DFT results

We ran r2SCAN+rVV10 on atomic N adsorbed on hydroxylated bixbyite In2O3(111), with 3.4 bridging OH per nm² (coverage 0.56 per nm²) (remark: the gap nearly closes, so it's sensitive to the cell and method; a bond of the surface opens) and found that its shortest bond from adsorbate N to surface In is 2.19 Å and its shortest bond from adsorbate N to surface O is 1.32 Å.